{"formula": "amorphous In-Ga-O with In:Ga = 1:5", "case": "O atom (of a hydroxyl; neighbours Ga at 1.88 Å (which has 4 O), Ga at 1.89 Å (5 O); H at 1.043 Å; 1.04 Å from the defect) at interstitial H (charge +1; as a hydroxyl; nearest metals Ga at 2.3 Å, Ga at 2.6 Å, Ga at 2.8 Å, Ga at 2.8 Å and Ga at 2.8 Å), 1 eV broadening, energy scale calibrated to ZnO's measured peak", "xc": "LAK with a full core hole on r2SCAN geometries", "remark": "not checked against measurements; a learned potential made the glass", "O K-edge XAS peak cross-section (1st of 2 peaks) [Mb]": 1.37, "O K-edge XAS peak cross-section (peak 2 of 2) [Mb]": 1.22}
{"formula": "amorphous In-Ga-Zn-O (In:Ga:Zn = 10:1:1)", "case": "O atom (neighbours In at 2.12 Å (which has 6 O), In at 2.18 Å (6 O), In at 2.20 Å (6 O), In at 2.30 Å (6 O)), defect-free, quenched sample 7, 1 eV broadening, energy scale calibrated to ZnO's measured peak", "xc": "r2SCAN with a full core hole", "remark": "not checked against measurements; a learned potential made the glass", "O K-edge XAS peak cross-section (1st of 3 peaks) [Mb]": 1.21, "O K-edge XAS peak cross-section (peak 2 of 3) [Mb]": 0.89, "O K-edge XANES peak cross-section (peak 3 of 3) [Mb]": 0.32}
{"formula": "amorphous In-Ga-Zn-O (In:Ga:Zn = 2:2:1)", "case": "O atom (neighbours Ga at 1.79 Å (which has 4 O), In at 2.16 Å (5 O), In at 2.21 Å (5 O)), defect-free, quenched sample 5, 1 eV broadening, energy scale calibrated to ZnO's measured peak", "xc": "LAK with a full core hole on r2SCAN geometries", "remark": "not checked against measurements; a learned potential made the glass", "O K-edge XAS peak cross-section (1st of 3 peaks) [Mb]": 0.78, "O K-edge XAS peak cross-section (peak 2 of 3) [Mb]": 1.11, "O K-edge XANES peak cross-section (peak 3 of 3) [Mb]": 0.65}
{"formula": "amorphous In-Ga-Zn-O (In:Ga:Zn = 2:1:3)", "case": "O atom (neighbours Zn at 1.95 Å (which has 4 O), Zn at 2.02 Å (4 O), In at 2.14 Å (5 O), In at 2.35 Å (5 O)), defect-free, quenched sample 2, 1 eV broadening, energy scale calibrated to ZnO's measured peak", "xc": "r2SCAN with half a core hole", "remark": "not checked against measurements; a learned potential made the glass", "O K-edge XAS peak cross-section (1st of 3 peaks) [Mb]": 1.11, "O K-edge XAS peak cross-section (peak 2 of 3) [Mb]": 1.19, "O K-edge XANES peak cross-section (peak 3 of 3) [Mb]": 0.67}
{"formula": "InGaZnO4 (amorphous, quench rate = 3 K/ps)", "case": "O atom (neighbours Zn at 2.13 Å (which has 4 O), In at 2.16 Å (5 O), In at 2.16 Å (4 O), In at 2.28 Å (5 O); 2.83 Å from the defect) at an O vacancy (charge +2; the missing O was bonded to 3 In; nearest metals In at 2.2 Å, In at 2.3 Å, In at 2.4 Å, Zn at 2.8 Å and Ga at 3.4 Å), 1 eV broadening, energy scale calibrated to ZnO's measured peak", "xc": "LAK with a full core hole on r2SCAN geometries", "remark": "not checked against measurements; a learned potential made the glass; includes a lasting rearrangement of the glass", "O K-edge XAS peak cross-section (1st of 2 peaks) [Mb]": 1.06, "O K-edge XAS peak cross-section (peak 2 of 2) [Mb]": 0.89}
{"formula": "amorphous In-Ga-Zn-O (In:Ga:Zn = 5:1:3)", "case": "O atom (of a hydroxyl; neighbours In at 2.18 Å (which has 5 O), In at 2.20 Å (6 O), Zn at 2.38 Å (5 O); H at 0.998 Å; 1.0 Å from the defect) at interstitial H (charge +1; as a hydroxyl; nearest metals Zn at 2.4 Å, Ga at 2.4 Å, In at 2.4 Å, In at 2.5 Å and Zn at 2.6 Å), 1 eV broadening, energy scale calibrated to ZnO's measured peak", "xc": "r2SCAN with a full core hole", "remark": "not checked against measurements; a learned potential made the glass", "O K-edge XANES peak cross-section (only peak) [Mb]": 1.11}
{"formula": "amorphous Ga-Zn-O with Ga:Zn = 1:2", "case": "O atom (neighbours Ga at 1.84 Å (which has 4 O), Ga at 1.92 Å (4 O), Zn at 1.97 Å (4 O), Zn at 2.42 Å (5 O)), defect-free, quenched sample 1, 1 eV broadening, energy scale calibrated to ZnO's measured peak", "xc": "r2SCAN with a full core hole", "remark": "not checked against measurements; a learned potential made the glass", "O K-edge XAS peak cross-section (1st of 3 peaks) [Mb]": 1.42, "O K-edge XAS peak cross-section (peak 2 of 3) [Mb]": 0.57, "O K-edge XANES peak cross-section (peak 3 of 3) [Mb]": 0.43}
{"formula": "amorphous In-Ga-Zn-O (In:Ga:Zn = 2:1:1)", "case": "O atom (neighbours Ga at 1.89 Å (which has 4 O), In at 2.09 Å (5 O), In at 2.11 Å (5 O)), defect-free, quenched sample 6, 1 eV broadening, energy scale calibrated to ZnO's measured peak", "xc": "r2SCAN with a full core hole", "remark": "not checked against measurements; a learned potential made the glass", "O K-edge XAS peak cross-section (1st of 2 peaks) [Mb]": 0.95, "O K-edge XAS peak cross-section (peak 2 of 2) [Mb]": 0.93}
{"formula": "amorphous In-Ga oxide (In:Ga = 1:2)", "case": "O atom (neighbours Ga at 1.84 Å (which has 4 O), Ga at 1.91 Å (4 O), Ga at 1.94 Å (3 O); 2.43 Å from the defect) at an O vacancy (charge 0; the missing O was bonded to 2 In and 1 Ga; nearest metals Ga at 1.4 Å, In at 2.1 Å, In at 2.5 Å, Ga at 2.9 Å and Ga at 3.3 Å), 1 eV broadening, energy scale calibrated to ZnO's measured peak", "xc": "r2SCAN with a full core hole", "remark": "not checked against measurements; a learned potential made the glass", "O K-edge XAS peak cross-section (1st of 2 peaks) [Mb]": 1.22, "O K-edge XAS peak cross-section (peak 2 of 2) [Mb]": 1.09}
{"formula": "amorphous In-Ga-O with In:Ga = 2:1", "case": "O atom (neighbours Ga at 1.84 Å (which has 5 O), In at 2.06 Å (7 O), In at 2.13 Å (6 O)), defect-free, quenched sample 2, 1 eV broadening, energy scale calibrated to ZnO's measured peak", "xc": "r2SCAN with half a core hole", "remark": "not checked against measurements; a learned potential made the glass", "O K-edge XAS peak cross-section (1st of 3 peaks) [Mb]": 0.87, "O K-edge XAS peak cross-section (peak 2 of 3) [Mb]": 0.86, "O K-edge XANES peak cross-section (peak 3 of 3) [Mb]": 0.92}
{"formula": "amorphous Ga-Zn-O with Ga:Zn = 2:1", "case": "O atom (neighbours Ga at 1.90 Å (which has 4 O), Ga at 1.93 Å (5 O), Zn at 2.05 Å (6 O), Zn at 2.12 Å (4 O)), defect-free, quenched sample 1, 1 eV broadening, energy scale calibrated to ZnO's measured peak", "xc": "r2SCAN with a full core hole", "remark": "not checked against measurements; a learned potential made the glass", "O K-edge XAS peak cross-section (1st of 5 peaks) [Mb]": 1.05, "O K-edge XAS peak cross-section (peak 2 of 5) [Mb]": 1.06, "O K-edge XANES peak cross-section (peak 3 of 5) [Mb]": 0.94, "σ_peak (O K-edge, peak 4 of 5) [Mb]": 0.53, "σ_peak (O K-edge, peak 5 of 5) [Mb]": 0.36}
{"formula": "amorphous In-Zn oxide (In:Zn = 2:1)", "case": "O atom (neighbours Zn at 1.92 Å (which has 4 O), Zn at 2.02 Å (5 O), In at 2.15 Å (5 O), In at 2.23 Å (6 O)), defect-free, quenched sample 7, 1 eV broadening, energy scale calibrated to ZnO's measured peak", "xc": "r2SCAN with half a core hole", "remark": "not checked against measurements; a learned potential made the glass", "O K-edge XAS peak cross-section (1st of 6 peaks) [Mb]": 0.95, "O K-edge XAS peak cross-section (peak 2 of 6) [Mb]": 0.84, "O K-edge XANES peak cross-section (peak 3 of 6) [Mb]": 0.95, "σ_peak (O K-edge, peak 4 of 6) [Mb]": 0.99, "σ_peak (O K-edge, peak 5 of 6) [Mb]": 0.45, "σ_peak (O K-edge, peak 6 of 6) [Mb]": 0.45}
{"formula": "amorphous In-Zn-O with In:Zn = 5:1", "case": "O atom (neighbours In at 2.10 Å (which has 5 O), In at 2.16 Å (6 O), In at 2.23 Å (6 O), In at 2.38 Å (6 O)), defect-free, quenched sample 7, rearranged to a lower form, 1 eV broadening, energy scale calibrated to ZnO's measured peak", "xc": "LAK with a full core hole on r2SCAN geometries", "remark": "not checked against measurements; a learned potential made the glass", "O K-edge XAS peak cross-section (1st of 3 peaks) [Mb]": 0.93, "O K-edge XAS peak cross-section (peak 2 of 3) [Mb]": 0.85, "O K-edge XANES peak cross-section (peak 3 of 3) [Mb]": 0.51}
{"formula": "amorphous In-Ga-O with In:Ga = 1:1", "case": "O atom (neighbours In at 2.07 Å (which has 6 O), In at 2.16 Å (6 O), In at 2.19 Å (5 O), In at 2.21 Å (5 O)), defect-free, quenched sample 7, 1 eV broadening, energy scale calibrated to ZnO's measured peak", "xc": "r2SCAN with a full core hole", "remark": "not checked against measurements; a learned potential made the glass", "O K-edge XAS peak cross-section (1st of 2 peaks) [Mb]": 1.17, "O K-edge XAS peak cross-section (peak 2 of 2) [Mb]": 0.83}
{"formula": "amorphous In-Ga-Zn-O (In:Ga:Zn = 3:1:2)", "case": "O atom (neighbours Zn at 1.95 Å (which has 4 O), In at 2.10 Å (5 O), In at 2.17 Å (5 O), Zn at 2.21 Å (5 O)), defect-free, quenched sample 6, 1 eV broadening, energy scale calibrated to ZnO's measured peak", "xc": "r2SCAN with a full core hole", "remark": "not checked against measurements; a learned potential made the glass", "O K-edge XAS peak cross-section (1st of 3 peaks) [Mb]": 1.10, "O K-edge XAS peak cross-section (peak 2 of 3) [Mb]": 0.54, "O K-edge XANES peak cross-section (peak 3 of 3) [Mb]": 0.47}
{"formula": "amorphous In-Ga-Zn-O (In:Ga:Zn = 3:2:1)", "case": "O atom (of a hydroxyl; neighbours Ga at 1.87 Å (which has 4 O), In at 2.07 Å (6 O); H at 1.019 Å; 1.02 Å from the defect) at interstitial H (charge +1; as a hydroxyl; nearest metals Ga at 2.4 Å, In at 2.6 Å, In at 2.9 Å, In at 2.9 Å and In at 3.1 Å), 1 eV broadening, energy scale calibrated to ZnO's measured peak", "xc": "LAK with a full core hole on r2SCAN geometries", "remark": "not checked against measurements; a learned potential made the glass; includes a lasting rearrangement of the glass", "O K-edge XAS peak cross-section (1st of 2 peaks) [Mb]": 0.77, "O K-edge XAS peak cross-section (peak 2 of 2) [Mb]": 1.30}
{"formula": "amorphous In-Ga oxide (In:Ga = 3:1)", "case": "O atom (neighbours In at 2.13 Å (which has 6 O), In at 2.14 Å (6 O), In at 2.14 Å (6 O), In at 2.30 Å (6 O)), defect-free, quenched sample 5, 1 eV broadening, energy scale calibrated to ZnO's measured peak", "xc": "LAK with a full core hole on r2SCAN geometries", "remark": "not checked against measurements; a learned potential made the glass", "O K-edge XAS peak cross-section (1st of 2 peaks) [Mb]": 1.15, "O K-edge XAS peak cross-section (peak 2 of 2) [Mb]": 0.85}
{"formula": "amorphous Ga-Zn-O with Ga:Zn = 5:1", "case": "O atom (neighbours Ga at 1.84 Å (which has 4 O), Ga at 1.89 Å (5 O), Zn at 2.02 Å (5 O)), defect-free, quenched sample 8, 1 eV broadening, energy scale calibrated to ZnO's measured peak", "xc": "LAK with a full core hole on r2SCAN geometries", "remark": "not checked against measurements; a learned potential made the glass", "O K-edge XANES peak cross-section (only peak) [Mb]": 1.20}
{"formula": "amorphous In-Zn-O with In:Zn = 1:5", "case": "O atom (of a hydroxyl; neighbours Zn at 2.02 Å (which has 4 O), Zn at 2.04 Å (4 O), Zn at 2.20 Å (5 O); H at 0.972 Å; 0.97 Å from the defect) at interstitial H (charge +1; as a hydroxyl; nearest metals Zn at 2.4 Å, Zn at 2.4 Å, Zn at 2.6 Å, Zn at 2.7 Å and Zn at 2.7 Å), 1 eV broadening, energy scale calibrated to ZnO's measured peak", "xc": "r2SCAN with half a core hole", "remark": "not checked against measurements; a learned potential made the glass", "O K-edge XANES peak cross-section (only peak) [Mb]": 1.53}
{"formula": "amorphous In-Ga-Zn-O (In:Ga:Zn = 4:1:1)", "case": "O atom (neighbours Ga at 1.82 Å (which has 4 O), In at 2.10 Å (4 O), In at 2.14 Å (5 O); 2.39 Å from the defect) at an O vacancy (charge 0; the missing O was bonded to 2 In and 1 Ga; nearest metals Ga at 1.6 Å, In at 1.8 Å, In at 2.5 Å, In at 3.3 Å and In at 3.5 Å), 1 eV broadening, energy scale calibrated to ZnO's measured peak", "xc": "r2SCAN with half a core hole", "remark": "not checked against measurements; a learned potential made the glass", "O K-edge XAS peak cross-section (1st of 2 peaks) [Mb]": 1.19, "O K-edge XAS peak cross-section (peak 2 of 2) [Mb]": 0.49}
{"formula": "amorphous In-Ga-Zn-O (In:Ga:Zn = 1:4:1)", "case": "O atom (of a hydroxyl; neighbours In at 2.16 Å (which has 6 O), In at 2.45 Å (6 O); H at 0.970 Å; 0.97 Å from the defect) at interstitial H (charge +1; as a hydroxyl; nearest metals In at 2.5 Å, In at 2.7 Å, Ga at 3.0 Å, In at 3.2 Å and In at 3.3 Å), 1 eV broadening, energy scale calibrated to ZnO's measured peak", "xc": "r2SCAN with half a core hole", "remark": "not checked against measurements; a learned potential made the glass", "O K-edge XAS peak cross-section (1st of 4 peaks) [Mb]": 1.05, "O K-edge XAS peak cross-section (peak 2 of 4) [Mb]": 1.04, "O K-edge XANES peak cross-section (peak 3 of 4) [Mb]": 1.06, "σ_peak (O K-edge, peak 4 of 4) [Mb]": 0.57}
{"formula": "amorphous In-Zn-O with In:Zn = 1:1", "case": "O atom (neighbours Zn at 2.06 Å (which has 4 O), Zn at 2.17 Å (5 O), In at 2.22 Å (6 O), In at 2.29 Å (6 O), In at 2.29 Å (6 O)), defect-free, quenched sample 6, 1 eV broadening, energy scale calibrated to ZnO's measured peak", "xc": "r2SCAN with half a core hole", "remark": "not checked against measurements; a learned potential made the glass", "O K-edge XAS peak cross-section (1st of 3 peaks) [Mb]": 1.05, "O K-edge XAS peak cross-section (peak 2 of 3) [Mb]": 1.03, "O K-edge XANES peak cross-section (peak 3 of 3) [Mb]": 1.22}
{"formula": "amorphous Ga-Zn-O with Ga:Zn = 1:5", "case": "O atom (neighbours Zn at 2.00 Å (which has 4 O), Zn at 2.01 Å (4 O), Zn at 2.05 Å (4 O), Zn at 2.06 Å (4 O); 2.86 Å from the defect) at an O vacancy (charge +2; the missing O was bonded to 1 Ga and 3 Zn; nearest metals Zn at 2.2 Å, Zn at 2.4 Å, Zn at 2.8 Å, Ga at 2.9 Å and Ga at 3.1 Å), 1 eV broadening, energy scale calibrated to ZnO's measured peak", "xc": "r2SCAN with half a core hole", "remark": "not checked against measurements; a learned potential made the glass; includes a lasting rearrangement of the glass", "O K-edge XAS peak cross-section (1st of 3 peaks) [Mb]": 1.17, "O K-edge XAS peak cross-section (peak 2 of 3) [Mb]": 0.91, "O K-edge XANES peak cross-section (peak 3 of 3) [Mb]": 0.60}
{"formula": "amorphous Ga-Zn-O with Ga:Zn = 1:1", "case": "O atom (neighbours Ga at 1.84 Å (which has 4 O), Ga at 1.84 Å (4 O), Zn at 2.01 Å (4 O)), defect-free, quenched sample 8, 1 eV broadening, energy scale calibrated to ZnO's measured peak", "xc": "r2SCAN with a full core hole", "remark": "not checked against measurements; a learned potential made the glass", "O K-edge XAS peak cross-section (1st of 3 peaks) [Mb]": 1.04, "O K-edge XAS peak cross-section (peak 2 of 3) [Mb]": 1.21, "O K-edge XANES peak cross-section (peak 3 of 3) [Mb]": 0.35}